Calculated properties

Compound, Symmetry, Functional, Remark, Calculated photon energy of the first bright exciton (counted from G0W0's gap) [eV]
SmAlH6, "R-3m, No. 166", "the Bethe-Salpeter equation (on r2SCAN's bands, from G0W0's gap)", 4f levels left out, 4.38
NdBrF2, R-3m, "the Bethe-Salpeter equation (on r2SCAN's bands, from G0W0's gap)", 4f levels left out, 7.12
Hf3GeO8, "I-42m, No. 121", "the Bethe-Salpeter equation (on r2SCAN's bands, from G0W0's gap)", -, 6.57
SrSnGeO5, "C2/c, No. 15", "the Bethe-Salpeter equation (on r2SCAN's bands, from G0W0's gap)", -, 5.19